DFT results

Within B3LYP-D4/C-PCM with 12 explicit outer waters, the [Hf(C₉H₆NO)(OH)₅]²⁻ anion in water (pentagonal bipyramidal, singlet, ligand bound by 1 phenolic O and 1 ring N; ligand, in any protonation state: 8-hydroxyquinolinate) is found to have a mean bond length from Hf to the ligand's phenolic O of 2.217 Å, a mean bond length from Hf to the ligand's ring N of 2.490 Å, a mean bond length from Hf to hydroxide of 2.141 Å, a number of hydrogen bonds donated to the outer waters of 1 and a number of hydrogen bonds accepted from the outer waters of 11.